rhombohedral strontium cobalt germanide Sr2CoGe (space group R3m), -1% [0001] uniaxial strain; SG4; N(E) within ~0.2 eV of EF 1.041 states/eV per atom; strain energy per atom 0.427 meV per atom; σ (uniaxial, tension positive) -0.373 GPa
Nb3Pd2 (space group I4/mmm); PBEsol+SOC; N(E) within ~0.2 eV of EF 0.744 states/eV per atom
tetragonal Sr-Pd-Pb compound SrPdPb3 (space group I4mm); PET-OMat-S (machine-learned potential); elastic stiffness coefficient c44 2.66 GPa; Poisson's ratio from the Hill-averaged bulk and shear moduli 0.431
Zn5In2Se8 (space group I-4m2); DFT-r2SCAN; hole effective mass (harmonic mean over directions) 0.375 mₑ
rhombohedral calcium gold phosphide CaAu4P2 (space group R-3m); MS2; N(E) within ~0.2 eV of EF 0.179 states/eV per atom
cubic V-Pb compound VPb (space group P213); BEEF-vdW; E_f 0.61 eV per atom
BaRu2Ge2 (space group Fddd), at 6 GPa; BEEF-vdW; N(E) within ~0.2 eV of EF 0.273 states/eV per atom
orthorhombic BGaN2 (space group Aem2); r2SCAN+rVV10; E_f -0.77 eV per atom